Computed values

RuCp2 adsorbed on Pt(111), with a quarter layer of O in fcc hollows (2×2), molecular adsorbate, areal density 0.94 nm⁻² by r2SCAN+rVV10 (remark: the program warned about an electronic state; partly dissociated, with a bond stretched by over 18%; a bond of the surface opens) -> largest Δr(C–H) upon adsorption 0.018 angstrom